First-principles data

oxygen interstitial (O_i) in amorphous In$_2$O$_3$, at a site where it rests at charge 0 as a peroxide ion, with O bonded to In at 2.20 Å, In at 2.49 Å, In at 2.58 Å, In at 2.65 Å, and O bonded to In at 2.21 Å, In at 2.27 Å, In at 2.31 Å by HSE06 (relaxed in HSE06) (remark: a learned potential made the glass; not checked against measurements, and a related check on crystals missed; one site in one model) -> transition level below conduction band (0/-1) -0.33 eV, transition level below conduction band (-1/-2) 0.51 eV, transition level above valence band (0/-2) 1.92 eV, transition level above valence band (0/-1) 2.34 eV, transition level above valence band (-1/-2) 1.51 eV
the gas-phase reaction InMe2(NiPr2) → InHMe2 + iPrN=CMe2 by PBE0-D3(BJ) (remark: not checked against measurements) -> reaction enthalpy at 298 K 88.8 kJ/mol, reaction entropy at 298 K and 1 bar 193 J/(mol K)
free pair of neutral tin and lead atoms, lowest electronic state found, relative to the separate atoms by scalar-relativistic ωB97M-V (remark: not checked against measurements) -> interaction energy (0.9 Å apart) 562.1 eV, interaction energy (1 Å apart) 357.7 eV, interaction energy (1.1 Å apart) 227.9 eV
the aqueous conversion of [WO2(OH)2(H2O)2] (distorted octahedral, singlet) to [WO2(OH)2] (tetrahedral, singlet), balanced by liquid water by LC-ωPBE-D3(BJ)/SMD//B3LYP-D4 with no outer waters (remark: not checked against measurements) -> standard Gibbs energy change at 25 °C -1.0 kJ/mol
InGaZnO4 (space group P2/m), Li on Zn's site next to Sn on Ga's site, with its cations ordered, in its lowest form at each charge by HSEsol (remark: not checked against measurements) -> relaxation volume (charge 0) 5.0 Å³, slope of the formation energy with tensile biaxial strain in the (001) plane (charge 0) -52 meV/%, slope of the formation energy with tensile strain under uniaxial stress along [100] (charge 0) -18 meV/%
anatase TiO$_2$(101) without adsorbates, ligand transfer O* + SOCl2 → O-SOCl* + Cl*, which hands Cl to a top Ti atom (originally bonded to 5 O), 1.55 nm² cell by transition-state theory on RPBE//r²SCAN+rVV10 (remark: not checked against measurements) -> log10 of the rate of crossing the barrier in s⁻¹ (from the gas at 1 Torr, per free site, 150 °C) -11.9, log10 of the rate of crossing the barrier in s⁻¹ (from the gas at 1 Torr, per free site, 250 °C) -9.6, log10 of the rate of crossing the barrier in s⁻¹ (from the gas at 1 Torr, per free site, 350 °C) -7.9
polar orthorhombic (Pca21) ZrO2 with Y on 3.12% of the cation sites and F on 1.56% of the anion sites, stress-free, one quasi-random Zr31YO63F cell, uniform polarization reversal with oxygen crossing the cation planes, through Pbcm by LDA (remark: not checked against measurements) -> switching barrier 130.6 meV per formula unit, energy of the reversed state relative to the start, with the dopants left in place -0.1 meV per formula unit, spontaneous polarization (half the charge switched along c) 65.3 μC/cm²
monoclinic HfO$_2$ (space group P2$_1$/c, no. 14), complex of a Hf vacancy defect and an O vacancy defect, charge -3, spin 1/2, on the O site with 3 Hf at a mean 2.08 Å, about C1 symmetry, nucleus: O with 4 Hf at 2.12 to 2.26 Å, 4.88 Å from the atom with the most spin by PBEsol on HSE06 geometries (remark: the sign means little, as η is near 1) -> quadrupole coupling eQVzz/h of ¹⁷O -0.77 MHz
a shorted capacitor of tetragonal (P4mm) BaTiO3 (001) between TiN(001) electrodes, 16 cation planes thick, ending in TiO2 below and BaO above, rock-salt TiN strained to fit the film, abrupt single-domain model, polarized toward the top interface by PBEsol on r²SCAN+rVV10 geometries (remark: the same calculation in HSE06 missed its lab check; the electrode is strained by up to 6.1%; carriers spilled into the film in r2SCAN+rVV10, so barriers and fields reflect a pinned band edge, not the interface) -> electron barrier (interface that the polarization points away from) -0.05 eV, electron barrier (interface that the polarization points toward) -0.23 eV, hole barrier (interface that the polarization points away from) 1.87 eV, hole barrier (interface that the polarization points toward) 2.05 eV
bare Ru(0001), reaction [C2H5O]* + Hf(MeCp)2Me(OMe) → Me* + [C2H5O]Hf(MeCp)2(OMe) (Hf(MeCp)2Me(OMe) = methoxo(methyl)bis(methylcyclopentadienyl)hafnium) at a full inhibitor layer of ethanol (bound by EtOH → C2H5O* + ½ H2; 5.7 per nm²), 1.57 nm² cell, gas at 10 Pa by transition-state theory on r²SCAN+rVV10 (remark: not checked against measurements; an unconfirmed saddle; the separated products may be too high; with estimated vibrations) -> log10 of the net rate per site in s⁻¹, ignoring competing reactions (150 °C) -18.6, log10 of the net rate per site in s⁻¹, ignoring competing reactions (250 °C) -15.9, log10 of the net rate per site in s⁻¹, ignoring competing reactions (350 °C) -14.0
RuI(CO)$_2$⁺ + I + 2e⁻ channel in electron ionization of gaseous RuI$_2$(CO)$_2$ by ωB97M-V//ωB97X-D3(BJ) (remark: not checked against measurements) -> thermochemical threshold energy at 0 K 10.25 eV
free pair of neutral yttrium and tungsten atoms, lowest electronic state found, spin-unrestricted by scalar-relativistic MP2 (remark: less sure, as one determinant describes the pair poorly; unlike r2SCAN's) -> net number of unpaired spins (2 Å apart) 1
boron replacing a dangling-bond silicon atom back-bonded to three carbon atoms close to the interface of SiO$_2$ with the polar surfaces of 4H-SiC, 0.8 Å into the 4H-SiC from interface 1, the Si face, (0001), of 4H-SiC against SiO2 by r²SCAN (remark: one site in one model; not checked against measurements) -> passivation reaction energy (negative if exothermic) exchanging atoms with α-rhombohedral B and Si (Fermi level at mid-gap of 4H-SiC) -0.51 eV
Si(100)-(2×1):H (one H on each dimer atom) with 3.4 H per nm² replaced by Br, reaction H(surface) + 1/2 Br2(g) → Br(surface) + 1/2 H2(g), 1.18 nm² cell by HSE06//r²SCAN+rVV10 (remark: r2SCAN+rVV10 missed its lab check on metals) -> mean reaction energy (from zero up to this coverage) -1.25 eV
gas-phase dissociation HfMe4 → HfMe3 + CH3 by CCSD(T)//ωB97X-D3(BJ) (remark: not checked against measurements) -> bond dissociation energy at 0 K 3.50 eV
Ga-doped wurtzite Al$_{0.67}$Sc$_{0.33}$N with Ga on 8.33% of cation sites, (0001) film at -2% biaxial strain, one quasi-random Al28Sc16Ga4N48 cell, lowest unconstrained path found for polarization reversal in 48 formula units by HSE06 on r²SCAN+rVV10 geometries (remark: not checked against measurements) -> switching barrier 70.9 meV per formula unit
Ru in place of one Co atom 0.9 Å below the Co/Si-terminated CoSi(100) surface by r²SCAN+rVV10 on rescaled rev-vdW-DF2 geometries (remark: the same calculation in rev-vdW-DF2 missed its lab check on pure metals; the slab may have a lower magnetic state) -> segregation energy (from the like site 4.3 Å deep, negative if this site is favored) -0.43 eV
parallel bilayer of BN in Ab Ab stacking, at -1% biaxial strain, sites lettered from the bottom, anions in capitals by rev-vdW-DF2 (remark: not checked against measurements; sensitive to the choice of valence shells) -> energy relative to Ab Bc stacking 25.09 meV per unit cell, interlayer spacing between the facing atomic planes 3.552 Å
zinc-blende SiGe (space group F-43m), interstitial C, an ordered alloy, charge -1, Cs symmetry by PBEsol at r²SCAN's lattice -> mean distance from C to 2 Si neighbours (for the defect's C, 64-site cell, one k-point) 1.783 Å
splitting of Nb(CH$_3$O)$_2$* into Nb(CH$_3$O)* and CH$_3$O* on the NbSi$_2$(10$\bar{1}$2) surface with silicon as the outermost layer by optB88-vdW//rev-vdW-DF2 (remark: the same calculation in rev-vdW-DF2 missed its lab check; the saddle has no imaginary mode on a rigid slab) -> activation barrier from the adsorbed reactant 0.11 eV
ScRu$_3$C (space group Pm$\bar{3}$m, no. 221), r2SCAN structure by PBEsol -> mean Fermi velocity 4.38 ×10⁵ m/s
clean TiN(100) surface, reaction Mo(NtBu)2(NMe2)2 → Mo(NtBu)2(NMe2)* + NMe2* (Mo(NtBu)2(NMe2)2 = bis(tert-butylimido)bis(dimethylamido)molybdenum) at a full inhibitor layer of acetic acid (bound by AcOH → C2H3O2* + ½ H2; 5.6 per nm²), 1.78 nm² cell by optB88-vdW//r²SCAN+rVV10 (remark: not checked against measurements; a higher saddle may lie on the way; a surface atom is drawn up, over an unknown barrier; from a constrained structure, not a true saddle; the inhibitors move aside, over an unknown barrier) -> transition-state energy (relative to the separated reactants) 2.70 eV, shift of the transition-state energy by the inhibitor (inhibited less uninhibited surface, each at its best site) 5.32 eV
an isolated pair of neutral H and Au atoms, lowest electronic state found, relative to the separate atoms by scalar-relativistic ωB97M-V (remark: not checked against measurements) -> interaction energy (1.3 Å apart) -2.229 eV
amorphous Ga-Zn oxide (Ga:Zn = 1:5), 10 O atoms (those within 4 Å of the defect) at an O vacancy (charge 0; the missing O was bonded to 4 Zn; nearest metals Zn at 1.4 Å, Zn at 1.9 Å, Zn at 1.9 Å, Ga at 3.3 Å and Zn at 3.5 Å) by r²SCAN (remark: not checked against measurements; a learned potential made the glass) -> mean initial-state O 1s binding-energy shift (relative to the same atoms without the defect) -0.17 eV
In-Ga-O in the amorphous phase (In:Ga at. ratio 1:5), O atom (neighbours Ga at 1.88 Å (which has 4 O), Ga at 1.95 Å (4 O), In at 2.29 Å (7 O), In at 2.58 Å (5 O); 3.02 Å from the defect) at an O vacancy holding one H (charge 0; as H on metal; the missing O was bonded to 1 In and 2 Ga; nearest metals Ga at 1.9 Å, In at 2.1 Å, Ga at 2.1 Å, Ga at 3.1 Å and Ga at 3.6 Å) by HSE06 on r²SCAN geometries (remark: a learned potential made the glass; this form is never the stable one in HSE06) -> net s spin on the atom (in its PAW sphere) 0.013 electrons, net p spin on the atom (in its PAW sphere) 0.084 electrons
amorphous In-Ga-Zn oxide (In:Ga:Zn = 1:3:2), Ga atom (neighbours O at 1.77, 1.79 and 1.82 Å; nearest metal Ga at 3.04 Å; 2.17 Å from the defect) at an O vacancy (charge +1; the missing O was bonded to 2 Ga and 1 Zn; nearest metals Ga at 1.9 Å, Zn at 2.0 Å, Ga at 2.2 Å, Ga at 3.7 Å and Zn at 3.9 Å) by HSE06 on r²SCAN geometries (remark: a learned potential made the glass; this form is never the stable one in HSE06) -> net s spin on the atom (in its PAW sphere) 0.005 electrons, net p spin on the atom (in its PAW sphere) 0.015 electrons, net d spin on the atom (in its PAW sphere) 0.008 electrons
the aqueous equilibrium [TaCl5(H2O)] + Cl⁻ ⇌ [TaCl6]⁻ + H2O by LC-ωPBE-D3(BJ)/SMD//B3LYP-D4 with no outer waters (remark: the same calculation in ωB97M-V/SMD missed its lab check; the method's mean absolute error on like measurements is 8.8 log units) -> log10 of the binding constant at 25 °C 11.7
CH$_3$OH* → CH$_2$OH* + H* step on the Al-terminated γ-TiAl(110) slab by rev-vdW-DF2 -> C-H distance in the transition state (breaking bond) 1.54 Å, magnitude of the transition state's imaginary frequency (rigid slab) 1340 cm-1, net Bader charge on the adsorbate in the transition state -0.86 e, zero-point correction to the forward barrier -0.19 eV
AlN (10$\bar{1}$0) facet with one Al–NH$_2$ bond per top Al and one N–H bond per top N, reaction N-AlMe2* + NH2 → N-AlMe(CH2)* + NH3 (hydrogen abstraction by a radical; following N-H* + AlMe3 → N-AlMe2* + CH4; the grafted Al is bonded to one N and one NH2 of the surface), 0.93 nm² cell by transition-state theory on r²SCAN+rVV10 (remark: not checked against measurements) -> log10 of the rate constant of crossing the barrier in s⁻¹ (from the adsorbed state, 300 °C) 10.6
gas-phase dissociative ionization e⁻ + Mo(O)MeCl → MoOCl + CH3⁺ + 2 e⁻ by ωB97M-V//ωB97X-D3(BJ) (remark: not checked against measurements) -> thermochemical threshold energy at 0 K 12.55 eV
the gas-phase dissociative ionization e⁻ + Mo(OH)4 → Mo(OH)3 + OH⁺ + 2 e⁻ by r²SCAN-D4//ωB97X-D3(BJ) (remark: not checked against measurements) -> thermochemical threshold energy at 0 K 16.66 eV
OH-terminated α-cristobalite SiO$_2$(101) bearing 4.9 single Si–OH groups per square nanometer, C atom (in a molecule with no bond to the surface; bonded to 3 H and C; one of 2 alike) of intact adsorbed SiMe3(NEt2), coverage 0.61 per nm² by PBEsol ΔSCF on r²SCAN+rVV10 geometries (remark: not checked against measurements) -> core-level C 1s binding-energy shift (relative to C bonded to 3 H and C in gaseous SiMe3(NEt2)) -0.05 eV